Calculated properties

Crystal  Symmetry  System  Method  Energy relative to the unstrained cell [meV/atom]  Mean in-plane stress, positive in tension [GPa]
monoclinic AlNbO4  C2/m  -4.5% biaxial strain in the (001) plane  PBE  59.65  -17.95
Ru4RhCoAl6  P4mm  +1.5% biaxial strain in the (001) plane  PET-OMat-S (machine-learned potential)  5.905  4.705